DFT results

## BaSnMoO₆ (P2₁/m, No. 11)
DFT (r2SCAN) results
density: 4.68 g/cm^3
ΔE vs. competing phases: 162 meV atom⁻¹
cohesive energy per atom: 5.41 eV/atom

## SnVO₂ (Pnnm, No. 58)
r2SCAN+U+rVV10 results
density: 6.19 g/cm^3
D(EF): 0.113 per eV per atom

## InTa₃N₆ (Ibca, No. 73)
DFT (r2SCAN) results
density: 10.20 g/cm^3
ΔE vs. competing phases: 117 meV atom⁻¹
cohesive energy per atom: 6.42 eV/atom

## CoNi₃Be₄ (Cmmm, No. 65)
DFT (r2SCAN) results
density: 6.56 g/cm^3
ΔE vs. competing phases: -4 meV atom⁻¹
cohesive energy per atom: 4.66 eV/atom
D(EF): 0.16 per eV per atom

## aluminum phosphate (P2₁, No. 4)
DFT (r2SCAN) results
density: 2.20 g/cm^3
ΔE vs. competing phases: 10 meV atom⁻¹
cohesive energy per atom: 5.91 eV/atom
experimental value: AlPO4 (berlinite, P3121): density 2.64 g/cm³

## BaTi(BO3)2 (P63/m)
r2SCAN+rVV10 results
density: 4.21 g/cm^3
ΔE vs. competing phases: 12 meV atom⁻¹
cohesive energy per atom: 6.78 eV/atom

## ErYSeO₆ (P2₁2₁2₁, No. 19)
r2SCAN+rVV10 results
density: 6.60 g/cm^3
ΔE vs. competing phases: 40 meV atom⁻¹

## Zn₄TiO₅ (Cmc2₁, No. 36)
r2SCAN+U results
density: 5.60 g/cm^3
ΔE vs. competing phases: 44 meV atom⁻¹
D(EF): 0.03 per eV per atom